1. alpha-quartz SiO₂, aluminum–sodium defect pair (Al_{Si}–Naᵢ), most favourable atomic arrangement for each defect charge: r2SCAN meta-GGA (remark: the supercell may bias an open shell's anisotropy; not checked against measurements) lowest principal elastic dipole moment at charge +1 and EF = Ev (positive sign: defect expands the lattice) 0.3 eV, median eigenvalue of Pij for q = +1 and EF = Ev (positive = lattice expansion) 5.1 eV, P1 in the +1 charge state for EF = Ev (elastic dipole principal values ordered P1 ≥ P2 ≥ P3, positive for dilatation of the crystal) 11.0 eV